Computed values

r²SCAN+rVV10 gives a-SiO2–La2O3–MgO–K2O (74.4 mol% SiO2, 12.8 mol% La2O3, 9.3 mol% MgO, 3.5 mol% K2O) (remark: a learned potential made the glass) a high-frequency dielectric constant of 2.76 and a static permittivity ε_s of 9.15.
r²SCAN+rVV10 gives a-Ge46S54 (at.%) (remark: a learned potential made the glass) a high-frequency dielectric constant of 7.96 and a static permittivity ε_s of 15.0.
r²SCAN+rVV10 gives a-Ge18As40Se42 (at.%) (remark: a learned potential made the glass) a high-frequency dielectric constant of 9.12 and a static permittivity ε_s of 12.2.
r²SCAN+rVV10 gives a-HfO2–Ta2O5 (88.9 mol% HfO2, 11.1 mol% Ta2O5) (remark: a learned potential made the glass) a high-frequency dielectric constant of 4.37 and a static permittivity ε_s of 19.7.
r²SCAN+rVV10 predicts that amorphous Hf60Zr28Si12 oxide (remark: a learned potential made the glass) has a high-frequency dielectric constant of 4.29 and a static permittivity ε_s of 18.9.
r²SCAN+rVV10 predicts that amorphous Sb32Si13Te55 (remark: a learned potential made the glass) has a high-frequency dielectric constant of 15.3 and a static permittivity ε_s of 31.5.
r²SCAN+rVV10 gives a-O66.67Ti33.33 (remark: a learned potential made the glass) a high-frequency dielectric constant of 5.67 and a static permittivity ε_s of 31.5.
r²SCAN+rVV10 predicts that amorphous Si67La33 oxynitride with 39% N (remark: a learned potential made the glass) has a high-frequency dielectric constant of 3.68 and a static permittivity ε_s of 13.4.
r²SCAN+rVV10 gives a-SnO2-ZnO-In2O3 (molar ratio 64.1:25.4:10.5) (remark: a learned potential made the glass) a high-frequency dielectric constant of 4.27 and a static permittivity ε_s of 14.7.
r²SCAN+rVV10 predicts that a-Ta2O5–GeO2–TiO2 (37 mol% Ta2O5, 35.6 mol% GeO2, 27.4 mol% TiO2) (remark: a learned potential made the glass) has a high-frequency dielectric constant of 4.06 and a static permittivity ε_s of 17.8.
r²SCAN+rVV10 gives a-HfO2–TiO2–La2O3 (70.7 mol% HfO2, 20.7 mol% TiO2, 8.7 mol% La2O3) (remark: a learned potential made the glass) a high-frequency dielectric constant of 4.51 and a static permittivity ε_s of 21.8.
r²SCAN+rVV10 gives a-Ge9Se83S8 (at.%) (remark: a learned potential made the glass) a high-frequency dielectric constant of 6.64 and a static permittivity ε_s of 8.01.